DFT results

With WC, we obtain for a Cs4RhO4(100) slab (I4/m, No. 87) (8.6 Å thick layer) (remark: not the ground state) an ionization potential of 1.19 eV. Calculations on a BeZn3S2Se2(11-20) slab (R3m, No. 160) (3.8 Å thick layer) with HSE06 yield an ionization potential of 6.80 eV. Calculations on a Sr2SnO2S2(010) slab (C2/m, No. 12) (7.6 Å thick layer) with r²SCAN yield an ionization potential of 4.92 eV. Calculations on a sheet of Bi2Sb4Se4Te5 (Cm) (2 layers) with HISS (remark: doubtful) yield an ionization potential of 5.09 eV.